PBEsol (partly with r²SCAN force constants) + T-matrix and Boltzmann transport run on diamond cubic silicon, gold at an interstitial site, defect charge +1, carrier-phonon scattering not included (remark: the same calculation in r2SCAN missed its lab check on dopants that give free carriers; from a small supercell, whose images affect the defect strongly; rough, as an atom is too loosely held to be harmonic) finished: lattice thermal conductivity (LTC) with 1 × 10^17 defects/cm^3 at T = 300 K = 130 W/mK, kL (300 K, defect conc. 1e18 cm⁻³) = 121 W/mK, lattice thermal conductivity κl (300 K, 1e19 defects/cm³) = 93.7 W/mK, lattice thermal conductivity at 300 K for a defect concentration of 1 × 10²⁰ cm⁻³ = 43.5 W/mK
rev-vdW-DF2 on r²SCAN+rVV10 geometries run on amorphous silicon oxyfluoride (SiOF) whose F atomic fraction is 7% (represented by Si36F8O68), one H2 molecule, most stable site in a single supercell, center 3.13 Å from the nearest unperturbed host atom, shortest guest–host distance d(H–O) = 2.97 Å (remark: not checked against measurements; the glass is a bond-switching model) finished: incorporation energy relative to the isolated gas species (negative if bound) = -0.13 eV
RPBE//r²SCAN+rVV10 run on H-terminated Si(001)-(2×1) except at the reaction site, reaction SnCl4(g) → SnCl3* + Cl* (dissociative adsorption; SnCl3 goes to the Ge atom and Cl to the Si atom) at the two atoms of one dimer (bare Si and bare Ge), 2.36 nm² surface cell (remark: not checked against measurements) finished: E_rxn (product vs. separated reactants) = -1.98 eV
r²SCAN ΔSCF on r²SCAN+rVV10 geometries run on hydroxylated m-HfO2(-111) slab with 2.3 singly coordinated and 2.3 bridge-bonded OH groups per nm² of surface, F atom (bonded to Hf of the surface; accepting an H bond from O) of reacted XeF2 (split into Xe (on Hf) and 2 × F (on Hf)), adsorbate coverage of 0.76 per nm² (remark: its lab check passed, but had no case like this; other products may be lower) finished: F 1s binding energy (referenced to the vacuum level of the adsorbate-free surface, calibrated to one measured line) = 689.72 eV
ωB97M-V//r²SCAN+rVV10 run on AlEt3 adsorbed on bare Ge(100), with buckled dimers (p(2×2)), coverage 0.78 per nm², reacted: split into AlC4H10 (on Ge) and C2H5 (on Ge), 1 Al-C bond opened (remark: the same calculation in r2SCAN+rVV10 missed its lab check; counts from the monomer, though the vapour can be largely dimers; other products may be lower) finished: energy change on reactive adsorption of the gas-phase molecule (negative if exothermic) = -2.44 eV
r²SCAN ΔSCF on r²SCAN+rVV10 geometries run on NH2/NH-terminated a-Si3N4 (4.3 NH2 nm⁻², 4.3 NH nm⁻²), surface N atom (bonded to N and 2 Si; 3.0 Å below the adsorbate-free surface's top heavy atom) beside reacted F2 (split into 2 × F (on Si)), adsorbate coverage of 0.86 per nm² (remark: its lab check passed, but had no case like this; one small patch, and a learned potential made the glass; the surface is metastable, as it has a lower form; other products may be lower) finished: N 1s binding energy (referenced to the vacuum level of the adsorbate-free surface, calibrated to one measured line) = 401.95 eV, ΔEB(N 1s) relative to the substrate line = 0.93 eV, initial-state N 1s chemical shift referenced to the substrate signal = 0.82 eV, final-state contribution to the N 1s core-level shift relative to the substrate peak = 0.11 eV
rev-vdW-DF2 run on breakdown of CH3C(CH3)N already adsorbed on N/Ti-terminated TiN(100) into CH3CN* and CH3* (remark: this method missed its lab check) finished: energy barrier for the surface reaction from the adsorbed initial state = 1.43 eV
HSE06 + transition-state theory with a kT/h prefactor run on near-interface oxygen vacancy in a-SiO2/a-InGaZnO4, 6.4 Å into the amorphous InGaZnO4 from interface 1, total charge +1, reaction: H in the O vacancy → the vacancy + H on a nearby anion (remark: one path at one site in one model; not checked against measurements) finished: log10 of the ZPE-corrected forward rate constant in s⁻¹ at 125 °C = -0.7, log10 of the ZPE-corrected forward rate constant in s⁻¹ at 400 °C = 5.1, log10 of the backward rate constant in s⁻¹, including ZPE correction, at 125 °C = 1.9, log10 of the backward rate constant in s⁻¹, including ZPE correction, at 400 °C = 6.7
ωB97M-V//ωB97X-D3(BJ) run on the gas-phase dissociative ionization e⁻ + ScCl3(NHMe2) → ScCl3 + HNMe2⁺ + 2 e⁻ (remark: not checked against measurements) finished: thermochemical threshold at 0 K = 9.99 eV
r²SCAN-D4//ωB97X-D3(BJ) run on the gas-phase dissociative ionization e⁻ + AuCl(C2H4) → AuCl + C2H4⁺ + 2 e⁻ (remark: not checked against measurements) finished: thermochemical threshold at 0 K = 12.51 eV
r²SCAN+rVV10 run on P21/c monoclinic HfO2 with 12.5% Y and 6.25% Ge cation-site substitution and 3.12% compensating O-site vacancies, unstressed, disorder represented by a single Hf26Y4Ge2O62 quasirandom cell finished: effective coordination number of oxygen = 3.2, average bond length lav of O = 2.107 Å
RPBE//r²SCAN+rVV10 run on adsorbate-free IrO2(110), etch step Cl2(g) → 2 Cl (each on 1 Ir) (Cl2 breaking its Cl-Cl bond), 1.20 nm² surface cell (remark: not checked against measurements; its electronic state is in doubt) finished: product energy with respect to the separated reactants = -2.91 eV